DFT results

## amorphous SiO2 surface with an OH density of 4.1 nm⁻², reaction O-H* + Ru(EtCp)2 → O-Ru(EtCp)* + EtCpH (Ru(EtCp)2 = bis(ethylcyclopentadienyl)ruthenium) at a full inhibitor layer of butyltrihydroxysilane (bound by Si(nBu)(OH)3 + H* → SiC4H11O2* + H2O; 2.8 per nm²), less one molecule per cell,, 1.45 nm² supercell
ωB97M-V//r2SCAN+rVV10 results
remark: not checked against measurements; one patch of a glass that a learned potential made; the separated products may be too high; the slab has a lower form
ΔE_rxn (separated reactants → separated products): 1.37 eV

## CsCl-type AuZn
r2SCAN + Boltzmann transport with electron-phonon scattering results
remark: this method missed its lab check on Hall coefficients for a constant mean free path; the lattice has imaginary phonons at 295 K in one or more functionals; the phonons aren't converged
ordinary RH at 295 K (low-field limit, negative if electron-like): 0.513 ×10⁻¹⁰ m³/C
Hall mobility limited by electron-phonon scattering at T = 295 K: 4.9 cm² V⁻¹ s⁻¹

## gas-phase reaction Ta(OMe)5 + H2 → TaH(OMe)4 + MeOH
ωB97M-V//PBE0-D3(BJ) results
remark: not checked against measurements
enthalpy of reaction at 298 K: 117.1 kJ mol⁻¹
Gibbs free energy change of the reaction at 298 K and 1 bar: 104 kJ mol⁻¹
Gibbs free energy change of the reaction at 500 K and 1 bar: 95 kJ mol⁻¹
Gibbs free energy change of the reaction at 700 K and 1 bar: 87 kJ mol⁻¹

## amorphous InGaZnO4 of low density (4.75 g/cm³), O atom (bonded to 2 In and 2 Zn; 2.86 Å from the defect) at an O vacancy holding two H (charge +2; as one H on metal and a hydroxyl; the missing O was bonded to 1 In and 3 Zn; nearest metals Zn at 1.9 Å, In at 1.9 Å, Zn at 2.0 Å, Zn at 3.1 Å and Zn at 3.2 Å)
HSE06 on r2SCAN geometries results
remark: such values missed their lab check; a learned potential made the glass
¹⁷O quadrupolar coupling constant C_Q: -2.63 MHz

## gaseous Rh(NMe2)3, name: tris(dimethylamido)rhodium
ωB97M-V//ωB97X-D3(BJ) results
remark: not checked against measurements; spin-contaminated
vertical electron detachment energy of the anion: 1.69 eV

## gas-phase dissociative electron attachment e⁻ + Bi(OMe)3 → Bi(OMe)2 + OCH3⁻
CCSD(T)//ωB97X-D3(BJ) results
remark: not checked against measurements
thermochemical onset at 0 K: 1.32 eV

## the C40 NbSi2(0001) / 6.7 Cl atoms per nm² / C40 NbSi2(0001) junction, listed from the bottom up, close-packed rows parallel
PBEsol + Landauer transport results
remark: the same calculation in r2SCAN missed its lab check on sharp joins of pure metals; an idealized interface
specific resistance (resistance × area): 8.03 fΩ m²
mean reflection coefficient for electrons: 74.1 %
ballistic Landauer conductance per unit area: 0.09232 ×10¹⁵ S/m²

## gas-phase dissociation Cu(nacnac)(CO) → Cu(CO) + nacnac, nacnac: N,N'-dimethyl-2,4-pentanediiminato
PBE0-D3(BJ)//ωB97X-D3(BJ) results
remark: not checked against measurements
bond dissociation energy at 0 K: 4.31 eV

## gaseous SiH2ClI, name: chloroiodosilane
ωB97M-V//ωB97X-D3(BJ) results
remark: not checked against measurements
adiabatic electron affinity (EA_a): 0.75 eV
vertical electron detachment energy of the anion: 2.51 eV

## disordered RuO2 layer on Ru(0001), with 3.8 OH per nm² (a model of ruthenium's native oxide), full inhibitor layer of acetic acid (bound by AcOH + OH* → C2H3O2* + H2O), 1.57 nm² cell, 3.8 molecules per nm²
r2SCAN+rVV10 results
remark: one patch of a glass that a learned potential made; sensitive to the site
mean oxygen-ruthenium bond length to the surface: 2.13 Å
average Bader charge on each molecule's largest adsorbed fragment: -0.52 e
Δμz of the cell relative to the uninhibited surface, with z along the outward normal and positive meaning positive end outward: 0.94 e Å

## oxygen in-diffusion at Cu(110), 1.8 O/nm², most stable site at depth ≤ 2.15 Å → most stable site at 2.15–4.3 Å depth
RPBE + harmonic transition-state theory on rescaled rev-vdW-DF2 geometries and vibrations results
common logarithm of the first-order rate constant (s⁻¹) at 200 °C: 6.2
common logarithm of the first-order rate constant (s⁻¹) at 300 °C: 7.4
common logarithm of the first-order rate constant (s⁻¹) at 400 °C: 8.2

## amorphous In2O3, O atom (bonded to 4 In; 3.02 Å from the defect) at an O vacancy holding two H (charge 0; as two H on metals; the missing O was bonded to 4 In; nearest metals In at 2.1 Å, In at 2.4 Å, In at 2.7 Å, In at 2.8 Å and In at 3.5 Å)
HSE06 on r2SCAN geometries results
remark: such values missed their lab check; a learned potential made the glass; includes a lasting rearrangement of the glass
¹⁷O quadrupolar coupling constant C_Q: 1.84 MHz

## β-Si3N4(0001) slab terminated by 6.0 NH2 and 6.0 NH per square nanometer of surface, Cl atom (in Cl3Hf; bonded to Hf) of the adsorbed product of the step N-H* + HfCl4 → N-HfCl3* + HCl, adsorbate coverage of 0.67 per nm²
HSE06 ΔSCF on r2SCAN+rVV10 geometries results
remark: its lab check passed, but had no case like this; the product may have lower forms
Cl 2p3/2 core-level binding energy (CLBE, from the surface's pre-adsorption vacuum level, aligned to one measured peak): 202.11 eV

## parallel-stacked bilayer BN sliding from the Ab Bc to the Ab Ca configuration, stacking notation starts at the bottom, capitals mark anions
r2SCAN+rVV10 results
remark: not checked against measurements
binding energy per area between adjacent layers: 19.75 meV/Å²
sliding activation barrier Ea: 4.52 meV per unit cell
barrier height per unit area along the sliding path: 0.836 meV/Å²
interlayer shear strength: 289 MPa
monolayer (1L) 2D stiffness C11: 304.7 N/m
monolayer (1L) 2D stiffness C12: 64.7 N/m

## a-In–Ga–Zn–O with cation ratio In:Ga:Zn = 4:1:1, H atom (neighbours In at 2.05 Å (which has 5 O), In at 2.14 Å (5 O), In at 2.22 Å (5 O); nearest O at 2.65 and 2.65 Å) at an O vacancy holding two H (charge +2; as one H on metal and a hydroxyl; the missing O was bonded to 3 In and 1 Ga; nearest metals In at 2.2 Å, In at 2.2 Å, In at 2.3 Å, Ga at 2.4 Å and In at 3.1 Å)
HSE06 on r2SCAN geometries results
remark: such values missed their lab check, which had only other elements; a learned potential made the glass
²H quadrupole coupling constant C_Q: 0.024 MHz
EFG tensor asymmetry: 0.75

## loss of one Cl atom from adsorbed SiCl2I to the Ni/Si-terminated NiSi(111) surface, leaving SiClI* and Cl*
optB88-vdW//rev-vdW-DF2 results
remark: the same calculation in rev-vdW-DF2 missed its lab check
barrier height from the adsorbed reactant to the transition state: 0.19 eV